{"formula": "reaction Ti(N(CH3)2)2Cl* → Ti(N(CH3)2)Cl* + N(CH3)2* on Si/Ti-terminated Ti5Si3(0001)", "xc": "r2SCAN+rVV10//rev-vdW-DF2", "remark": "this method puts whole depositions too far uphill; run without spin, with rev-vdW-DF2's change with spin added; the program warned about an electronic state", "reaction energy with each species adsorbed separately [eV]": -0.12}
{"formula": "the reaction Al(EtCp)Cl2* → AlCl2* + (EtCp)* on Al/Ru-terminated RuAl(110)", "xc": "harmonic transition-state theory on r2SCAN+rVV10//rev-vdW-DF2", "remark": "the same calculation in rev-vdW-DF2 missed its lab check on barriers; the slab's lower magnetic state isn't used", "log10 of the reverse rate coefficient in s⁻¹ per surface site at 300 °C, for unit coverages of the reacting species": 8.7, "base-10 logarithm of the reactive sticking coefficient at 300 °C": 0.0}
{"formula": "orthorhombic titanium disilicide (TiSi2)", "sg": "Cmcm", "case": "I_i defect, I on the Si site with the host atom pushed off it, p(I2) = 1 bar, assuming no compound formation", "xc": "RPBE on rescaled r2SCAN geometries", "remark": "not checked against measurements; the lowest interstitial has a host atom off its site, which may take a high barrier to reach; the small cell strains the interstitial, raising its energy", "log10 of the iodine solubility (atoms per host atom) at 100 °C": -120.4, "log10 of the iodine solubility (atoms per host atom) at 400 °C": -69.0, "log10 of the iodine solubility (atoms per host atom) at 800 °C": -45.1}
{"formula": "the aqueous cleavage of the Ga-O bond of Ga(OH)2(H2O)-OSi(OH)3 (a cluster model of a silicate of Ga) by HF2⁻", "case": "3 further explicit waters, etchant at 1 mol/L, a path on which the metal first binds the new group", "xc": "PBE0-D3(BJ)/SMD//B3LYP-D4", "remark": "this method missed its lab check; includes the metal's uptake of water; the metal may hold too few waters; forms with a further bridge, which can be much lower, were left out", "Gibbs free energy of the reactant complex relative to the separated reactants at 25 °C [kJ mol⁻¹]": -19.4, "G_rel of the 3rd TS (H transfer, T = 25 °C, zero at separated reactants) [kJ mol⁻¹]": -17.7}
{"formula": "loss of H⁺ from [Ca(H3SiO4)(H2O)6]⁺ to give [Ca(H2SiO4)(H2O)6] in water", "case": "ligand, in any protonation state: silicate", "xc": "PBE0-D3(BJ)/SMD//B3LYP-D4 with 12 explicit outer waters", "remark": "the same calculation in ωB97M-V/SMD missed its lab check; the method's mean absolute error on like measurements is 2.2 log units", "dissociation constant (pKa, 25 °C)": 10.1}
{"formula": "wurtzite gallium nitride", "case": "P_N–N_i pair, charge -1, C1 symmetry, local vibrational mode: the 3rd highest of 3 found about its light atoms, shared by the defect's P and N, in a phonon gap", "xc": "r²SCAN", "mode kinetic energy fraction on the defect P": 0.32, "mode kinetic energy fraction on the defect N": 0.21, "fraction of the mode's kinetic energy on a Ga atom 2.16 Å from the defect's P atom": 0.13, "fraction of the mode's kinetic energy on a Ga atom 2.15 Å from the defect's P atom": 0.08, "fraction of the mode's kinetic energy on a Ga atom 1.98 Å from the defect's N atom": 0.07, "fraction of the mode's kinetic energy on a Ga atom 1.82 Å from the defect's N atom": 0.06}
{"formula": "gaseous HfCl2(OEt)", "case": "name: dichloro(ethoxo)hafnium", "xc": "G0W0@ωB97X-D3(BJ)//ωB97X-D3(BJ)", "remark": "not checked against measurements", "negative of the energy of occupied level 13 relative to vacuum, counted from the highest, degenerate levels grouped [eV]": 16.8, "negative of the energy of occupied level 14 relative to vacuum, counted from the highest, degenerate levels grouped [eV]": 20.9, "negative of the energy of occupied level 15 relative to vacuum, counted from the highest, degenerate levels grouped [eV]": 24.3, "negative of the energy of occupied level 16 relative to vacuum, counted from the highest, degenerate levels grouped [eV]": 24.5, "negative of the energy of occupied level 17 relative to vacuum, counted from the highest, degenerate levels grouped [eV]": 30.8}
{"formula": "reactant-side complex (gas-phase protolysis, VCl4 + CH3OH → V(CH3O)Cl3 + HCl)", "case": "in the doublet electronic state", "xc": "ωB97X-D3(BJ)", "entropy difference ΔS vs. free reactants (298 K, 1 bar) [J/(mol K)]": -144.0, "Σq_Hirshfeld (atoms of reactant 1) [e]": -0.21, "sum of atomic spin populations over the first reactant": 0.99}
{"formula": "clean NiSi(010) slab (Miller indices referred to the Pnma cell with b shortest)", "case": "Cl atom (bonded to Ta, and to Si of the surface) of intact adsorbed TaCl5, coverage 0.89 × 10¹⁴ cm⁻²", "xc": "r2SCAN ΔSCF on r2SCAN+rVV10 geometries", "remark": "not checked against measurements; the thin slab distorts; the surface is metastable, as it has a lower form; at best metastable, as a reacted form is lower", "ΔEB(Cl 2p3/2) + Φ(adsorbate-free surface), relative to the average over 5 Cl bonded to Ta in gaseous TaCl5 [eV]": -1.84, "initial-state part of the Cl 2p3/2 shift (relative to Cl bonded to Ta in gaseous TaCl5, a mean over 5 such atoms, after adding the adsorbate-free surface's work function) [eV]": 0.37, "final-state (screening) part of the Cl 2p3/2 shift (relative to Cl bonded to Ta in gaseous TaCl5, a mean over 5 such atoms, after adding the adsorbate-free surface's work function) [eV]": -2.21}
{"formula": "SrF2(s)", "sg": "Fm-3m", "case": "etch reaction SrF2(s) + 2 pyridine(g) → SrF2(py)2(g) (py = pyridine)", "xc": "r2SCAN+rVV10", "total reaction energy per atom removed [eV]": 2.82}
{"formula": "adsorbate-free CoSi2(111) cut to expose an intact Si-Co-Si sandwich layer", "case": "Mo atom (bonded to 5 Cl, and to Si and Co of the surface) of intact adsorbed MoCl5, coverage 0.91 × 10¹⁴ cm⁻²", "xc": "RPBE ΔSCF on r2SCAN+rVV10 geometries", "remark": "its lab check passed, but had no case like this; its calibration, in a metal, may not carry over; at best metastable, as a reacted form is lower; about the mean of a spin-split line; less sure for a transition metal in a compound", "EB(Mo 3d5/2) (EF = 0, calibrated to one experimental line) [eV]": 228.22}
{"formula": "bare Cu(111)", "case": "N atom (bonded to C and Mo) of intact adsorbed Mo(NtBu)2(NMe2)2, coverage 0.67 per nm²", "xc": "RPBE ΔSCF on r2SCAN+rVV10 geometries", "remark": "not checked against measurements; a charge-transfer final state, so the main line may lie higher", "core-level N 1s binding-energy shift (relative to N bonded to C and Mo in gaseous Mo(NtBu)2(NMe2)2, after adding the adsorbate-free surface's work function) [eV]": -0.13}
{"formula": "4H-silicon carbide", "case": "Tc_Si defect, 4H polytype, charge 0, spin 1/2, on the quasi-cubic site of Si, about C1 symmetry, nucleus: Si with 4 C at 1.88 to 1.90 Å, 3.02 Å from the atom with the most spin", "xc": "r2SCAN on HSE06 geometries", "remark": "the isotropic part lacks core polarization", "²⁹Si isotropic hyperfine coupling constant [MHz]": -53.2, "anisotropic HF interaction constant b for ²⁹Si (defined by A∥ = a + 2b) [MHz]": -3.64}
{"formula": "V_N + 2H defect close to the interface of SiO2 on the polar faces of GaN", "case": "1.3 Å deep in GaN, interface 1, Ga-face (0001) GaN/SiO2", "xc": "HSE", "remark": "one site in one model; the defect moves or rebonds away from this site; includes a wider rearrangement of the stack; an unsure charge correction; its depth differs with its charge; not checked against measurements", "passivation energy referenced to molecular H2 (negative = exothermic, EF at mid-gap of GaN) [eV]": 0.09}
{"formula": "vapor-phase conversion of BBr2CH3 and Al(CH3)3 into BBr(CH3)2 and Al(CH3)2Br by exchange of ligands", "xc": "transition-state theory with Eckart tunneling on r2SCAN-D4//ωB97X-D3(BJ)", "remark": "not checked against measurements; overstated, as the saddle lies below the reactants", "log10 of the high-pressure-limit rate constant (cm³ molecule⁻¹ s⁻¹) at 100 °C": -14.4, "log10 of the high-pressure-limit rate constant (cm³ molecule⁻¹ s⁻¹) at 200 °C": -14.6, "log10 of the high-pressure-limit rate constant (cm³ molecule⁻¹ s⁻¹) at 300 °C": -14.6, "log10 of the high-pressure-limit rate constant (cm³ molecule⁻¹ s⁻¹) at 400 °C": -14.6}
{"formula": "polar orthorhombic (Pca21) HfO2 with N on 1.56% of the anion sites and H on 1.56% of the anion sites", "case": "stress-free, Hf32O62NH cell", "xc": "LDA", "⟨ε^S⟩, static relative permittivity": 21.1, "static dielectric tensor component ε11 at fixed strain, with 1 along the long axis a": 19.1, "clamped static relative permittivity along b": 22.8, "clamped static relative permittivity along the polar axis c": 21.3}
{"formula": "amorphous SiO2 with 4.1 OH/nm²", "case": "band of the antisymmetric Si-C stretch of CH3 bonded to Si (mixed with the skeletal bend at Si bonded to two C and two O; rock of CH3 bonded to Si; one mode per cell) at the reacting site after the step O-H* + SiMe3(OEt) → O-SiMe2(OEt)* + CH4, cell covering 1.5 square nanometres", "xc": "rev-vdW-DF2", "remark": "not checked against measurements; one small patch, and a learned potential made the glass; the product may have lower forms", "IR intensity per cell with the field normal to the surface [km/mol]": 1.1}
{"formula": "H-passivated diamond(110)", "case": "reaction SiH3(g) + H* → SiH4(g) (abstraction by a radical) at a surface C atom, cell cross-section 1.07 nm² parallel to the surface", "xc": "HSE06-D3(BJ)//r2SCAN+rVV10", "remark": "r2SCAN+rVV10 missed its lab check on barriers", "Ea from the adsorbed state [eV]": 0.60, "apparent activation energy (TS relative to the separated reactants) [eV]": 0.32, "reverse reaction barrier relative to the adsorbed product state [eV]": 0.33, "max(Ej − Ei) over all states i and later states j of the reaction path, including the desorbed state [eV]": 0.60}
{"formula": "first-order saddle point on the gas-phase protolysis pathway from CrO2Cl2 + N2H4 to CrO2(NH2NH)Cl + HCl", "case": "S = 0 pathway", "xc": "ωB97X-D3(BJ)", "distance between the H and Cl atoms of the bond being made [Å]": 1.96, "BO_Mayer(H–Cl) of the forming bond": 0.26}
{"formula": "CH2* dissociating to CH* + H* on Al/Cu-terminated θ-CuAl2(101)", "xc": "rev-vdW-DF2", "carbon-hydrogen distance in the activated complex (bond being broken) [Å]": 1.76, "ν‡ (magnitude of the imaginary frequency, fixed slab) [cm-1]": 985, "transition-state net Bader charge of the adsorbate [e]": -1.61, "ZPE difference between transition state and initial state [eV]": -0.12}
{"formula": "ZrSiO4", "sg": "I41/amd", "case": "vacancy of O, charge +1, spin 1/2, about Cs symmetry, nucleus: O with 1 Si at 1.63 Å and 2 Zr at 2.16 to 2.23 Å, 3.51 Å from the atom with the most spin, mean of 2 alike", "xc": "DD-PBE0 on HSE06 geometries", "remark": "this charge is never the stable one", "¹⁷O Fermi contact term [MHz]": -5.11, "anisotropic part b of the ¹⁷O hyperfine interaction (A∥ = a_iso + 2b) [MHz]": -2.39, "¹⁷O nuclear quadrupole coupling e²Qq/h [MHz]": -2.45, "atomic spin population (Voronoi partitioning) [electrons]": 0.025}
{"formula": "C diffusion along the coincidence interface of Cu(111) with Ta-terminated WC-type TaN(0001)", "case": "matched at 4:3 surface cells, rotated by 30°, TaN strained by -0.6% and -0.6%", "xc": "RPBE", "remark": "the same calculation in r2SCAN missed its lab check; an idealized interface; some host atoms leave their sites in the lowest form", "segregation energy referenced to the solute's lowest-energy site in bulk Cu (negative values favor segregation) [eV]": -2.04}
{"formula": "gas-phase protolysis Pt(MeCp)(CH3)2I + HI → Pt(MeCp)(CH3)I2 + CH4", "xc": "transition-state theory with Eckart tunneling on ωB97M-V//ωB97X-D3(BJ)", "remark": "this method missed its lab check on rates", "log10(k∞/k_coll) at 100 °C": -19.3, "log10(k∞/k_coll) at 200 °C": -16.3, "log10(k∞/k_coll) at 300 °C": -14.3, "log10(k∞/k_coll) at 400 °C": -12.9}
{"formula": "GaAs(100)-(2×2), ending in As dimers with one H each", "case": "recoil ejection of H from the surface, T = 0 K, cell area A = 1.28 nm², outward recoil ⊥ surface, outermost H bound to 1 surface As", "xc": "r2SCAN+rVV10 on r2SCAN geometries", "remark": "not checked against measurements", "energy cost of removing a neutral hydrogen atom with all atomic positions fixed [eV]": 3.13}
{"formula": "amorphous oxide with a metal composition of In:Ga:Zn = 2:1:2", "case": "In atom (bonded to 4 O; to 5 O without the defect; 1.90 Å from the defect) at an O vacancy (charge 0; the missing O was bonded to 2 In and 1 Zn; nearest metals In at 1.7 Å, In at 1.9 Å, Zn at 2.0 Å, Zn at 2.9 Å and Ga at 3.6 Å)", "xc": "r²SCAN", "remark": "not checked against measurements; a learned potential made the glass; with the core hole its sign may differ", "In 1s binding energy shift without final-state effects, relative to the In average in the defect-free film [eV]": -0.07, "initial-state In 1s core-level shift (CLS) from the same atom's binding energy in the pristine structure [eV]": 0.65}
{"formula": "threefold-coordinated Ga atom with one dangling bond and three As neighbours, near the interface between Al2O3 and In0.5Ga0.5As(110)", "case": "1.2 Å into the In0.5Ga0.5As from interface 1, the upper (110) face of In0.5Ga0.5As against Al2O3, total charge 0, reaction: Ga-H + H′2 → Ga-H′ + HH′", "xc": "r2SCAN+rVV10 + transition-state theory with a kT/h prefactor", "remark": "one path at one site in one model; not checked against measurements", "log10(kf/s⁻¹) with zero-point energy correction at 125 °C": 3.4, "log10(kf/s⁻¹) with zero-point energy correction at 400 °C": 7.5, "base-10 logarithm of the reverse rate constant (s⁻¹) including zero-point energy at 125 °C": -3.0, "base-10 logarithm of the reverse rate constant (s⁻¹) including zero-point energy at 400 °C": 3.8}
{"formula": "amorphous oxide with a metal composition of In:Ga:Zn = 5:1:3", "case": "O atom (bonded to 1 In, 1 Ga and 1 Zn; 3.04 Å from the defect) at an O vacancy (charge 0; the missing O was bonded to 4 In; nearest metals In at 1.8 Å, In at 1.9 Å, In at 1.9 Å, In at 3.6 Å and In at 3.7 Å)", "xc": "LAK on r2SCAN geometries", "remark": "such values missed their lab check; a learned potential made the glass", "¹⁷O NMR quadrupolar coupling parameter C_Q [MHz]": -4.55}
{"formula": "NbSi2", "sg": "P6222", "case": "B migration by the interstitial mechanism", "xc": "RPBE on rescaled r2SCAN geometries", "remark": "not checked against measurements", "migration barrier for 3D diffusion without ZPE correction [eV]": 2.24, "activation energy for three-dimensional migration including r2SCAN zero-point energy [eV]": 2.22}
{"formula": "amorphous-phase InGaZnO4", "case": "O atom (bonded to 2 In and 1 Ga; 3.43 Å from the defect) at interstitial H (charge +1; as a hydroxyl; nearest metals Ga at 2.5 Å, Ga at 2.5 Å, In at 2.8 Å, In at 2.8 Å and Ga at 3.2 Å)", "xc": "HSE06 on r2SCAN geometries", "remark": "such values missed their lab check; a learned potential made the glass; includes a lasting rearrangement of the glass", "¹⁷O NMR quadrupolar coupling parameter C_Q [MHz]": 5.35}
{"formula": "ferroelectric lithium tantalate", "case": "Re_Ta defect", "xc": "HSE", "shortest Re–O bond length, q = +2 [Å]": 1.78, "off-centre displacement of the Re atom at charge +2 [Å]": 0.04, "shortest Re–O bond length, q = +1 [Å]": 1.78, "off-centre displacement of the Re atom at charge +1 [Å]": 0.04, "shortest Re–O bond length, q = 0 [Å]": 1.88, "off-centre displacement of the Re atom at charge 0 [Å]": 0.06}
{"formula": "rhombohedral LaAlO3", "sg": "R-3c", "case": "C on La's site", "xc": "r2SCAN with HSE06 band edges", "remark": "r2SCAN misplaces the host's 4f levels; the host's gap may be too narrow; this method missed its lab check", "charge-state transition level (−1/+1) referenced to the VBM [eV]": 3.01, "charge-state transition level (−1/+1) under the CBM [eV]": 2.31, "charge-state transition level (−2/−1) referenced to the VBM [eV]": 4.23, "charge-state transition level (−2/−1) under the CBM [eV]": 1.09}
{"formula": "SiCl4 adsorbed on Si-terminated NiSi2(111) precovered with 15.6 Ni per nm²", "case": "1.15 nm² cell", "xc": "RPBE//rev-vdW-DF2", "remark": "the same calculation in rev-vdW-DF2 missed its lab check on clean surfaces", "surface binding energy of the adsorbate, Eb (negative if bound) [eV]": 0.31}